Calculated properties

[PBE+D3(BJ)] AlB2P2As (P3m1): me* = 0.38 m₀
[PBE+D3(BJ)] WSSe (Cm), sheet, 2 layers: mean nearest-neighbour distance = 2.449 Å, distance between the outermost atomic planes = 9.720 Å, mean interlayer spacing ⟨d⟩ = 6.277 Å